Simulation summary

Task: estimate the r2SCAN on HSE06 geometries result for Fe on Ga's site next to Sc on Ga's site in wurtzite GaN (P63mc) (charge 0, spin 5/2, about C1 symmetry, nucleus: Ga with 4 N at 1.94 to 1.95 Å, 3.21 Å from the atom with the most spin) (remark: the sign means little, as η is near 1).
Answer: ⁶⁹Ga quadrupole coupling constant -1.86 MHz